Computed values

Calculations on Sr3Al2As4 (Pnnm) with r2SCAN+rVV10 yield a shear modulus of elasticity of 30.6 GPa, a modulus of elasticity of 75.6 GPa, a Poisson coefficient of 0.24, a mass per unit volume of 4.23 g/cc, an inverse volume compressibility of 44.3 GPa and a universal elastic anisotropy index of 1.1. In experiments on Sr3Al2As4 (monoclinic, C2/c), the density is 4.259 g/cm³ (200 K, from X-ray cell). With r2SCAN meta-GGA, we obtain for tetragonal Fe4Au (I4/m) a Vzz(Fe) of 4.07 ×10²¹ V/m² and an asymmetry parameter of the electric field gradient at Fe of 0.03. With r2SCAN+U, we obtain for triclinic CrP2O7 (P-1) an electron DOS mass mde of 8.7 m_0, an effective density of states at the conduction band edge at 300 K of 6.4e+20 cm⁻³, an energy separation to the next conduction band of the same spin of 0.14 eV, a valence-band hole effective mass of 8.0 m_0, a m*_DOS,h of 12 m_0 and a valence-band effective DOS at 300 K of 1.1e+21 cm⁻³. With r2SCAN meta-GGA, we obtain for La16Mg3Ni4Al (R3m) a ρλ product along the least favorable axis of 45.4 ×10⁻¹⁶ Ω m².